| Compound | Space group | Functional | Result |
|---|---|---|---|
| cesium thallium scandium bromide (Cs2TlScBr6) | No. 148 | r2SCAN+rVV10 | theoretical Eg 3.2 eV |
| intermetallic Sr2MgPd4Bi3 | No. 115 | r2SCAN+rVV10 | Sr-site Vzz 1.01 ×10²¹ V/m²; quadrupole asymmetry parameter for strontium 0.54; Sr quadrupolar coupling magnitude 7.43 MHz; max. NQR freq. (Sr) 1.21 MHz; Mg-site Vzz 0.85 ×10²¹ V/m²; quadrupole asymmetry parameter for magnesium 0.00 |
| intermetallic ZrCo4Sn6 | No. 121 | r2SCAN | average atomic basin volume of zirconium from Bader analysis 16.6 Å^3; average atomic basin volume of cobalt from Bader analysis 14.1 Å^3; average atomic basin volume of tin from Bader analysis 21.5 Å^3 |
| intermetallic Y3Mg3RhIr2 | No. 189 | r2SCAN | shortest Mg–Rh bond length 2.68 Å; shortest Mg–Ir bond length 2.80 Å; shortest Y–Ir bond length 2.98 Å |
| rubidium scandium titanium selenide (Rb3Sc2TiSe6) | No. 12 | r2SCAN+rVV10 | volume 27 Å^3/atom |
| Bi3In4S10 | P-1 | r2SCAN | elastic modulus c44 23.0 GPa; elastic modulus c55 28.3 GPa; elastic modulus c66 18.1 GPa; elastic modulus c14 1.6 GPa; elastic modulus c15 -0.1 GPa; elastic modulus c16 -0.2 GPa |
| B2Na4O5 | No. 15 | r2SCAN+SOC | magnitude of the valence-band spin splitting 0.00 meV; linear spin-splitting coefficient for holes 0.00 eV Å; conduction-band spin splitting Δc 0.00 meV; conduction-band spin-splitting constant α 0.00 eV Å |
| As4Cu2GeSi | No. 82 | r2SCAN | unscreened Drude plasma frequency ħω_p 3.93 eV; minimum unscreened ħω_p over polarizations 3.81 eV; lowest plasmon frequency 17.03 eV; solar absorptance of an opaque sample 54 %; visible light transmittance of a 10 nm film 57 %; hyperbolic window width 0.00 eV |
| CCo2Ge2Sr2 | No. 12 | r2SCAN | Co quadrupolar coupling magnitude 30.1 MHz; max. NQR freq. (Co) 6.26 MHz; Ge-site Vzz 9.14 ×10²¹ V/m²; quadrupole asymmetry parameter for germanium 0.57; Ge quadrupolar coupling magnitude 43.3 MHz; max. NQR freq. (Ge) 7.02 MHz |
| BiBrO3Se | No. 19 | r2SCAN | mean Bader charge on bismuth atoms 1.94 e; mean Bader charge on selenium atoms 2.07 e; mean Bader charge on bromine atoms -0.56 e; mean Bader charge on oxygen atoms -1.15 e |
| lanthanum iridium palladium carbide (La2IrPdC) | No. 123 | r2SCAN | E_f -0.7 eV atom⁻¹ |
| intermetallic CuAgAu4Zn2 | No. 166 | r2SCAN | density of states at the Fermi level with spin-orbit coupling 0.25 per eV per atom |
| rubidium zinc plutonium oxide (Rb2ZnPu3O12) | No. 2 | r2SCAN+U | E_f -2.3 eV atom⁻¹ |
| titanium tin arsenide (Ti5Sn3As) | No. 193 | r2SCAN | ε1 at 633 nm 1.7; Im(ε) at 633 nm 17 |
| CrTiTaO6 | P42nm | r2SCAN+U shifted to the HSE06 gap | ordinary-ray index of refraction at a wavelength of 589 nm 2.31; refractive index n in the crystallographic c direction at λ = 589 nm 2.46 |
| cobalt tin oxide (CoSn2O5) | No. 63 | r2SCAN+U | energy above the convex hull 49 meV/atom; ρ 5.98 g cm⁻³; SOC-corrected formation energy -1.729 eV atom⁻¹ |